Simulation summary

## FeBiBa₂O₆ (space group R-3m, no. 166)
r2SCAN+U results
cell volume per atom: 14.9 Å3/atom

## Ruddlesden-Popper Mn₂K₃F₇
HSE results
theoretical lowest direct bandgap: 5.00 eV

## SrAu2Al3 (space group P6/mmm)
GGA-PBE results
calculated density: 7.64 g/cm^3
cohesive energy Ec: 3.54 eV atom⁻¹
density of states at the Fermi level: 0.33 per eV per atom

## sodium tetrachloromercurate (space group Cmmm, no. 65)
r2SCAN+rVV10 results
formation energy: -1.58 eV atom⁻¹